Calculated properties

Q: What does WC give for monoclinic GaAl<sub>3</sub>PAs<sub>3</sub> in #8?
A: The volume is 22 Å3/atom.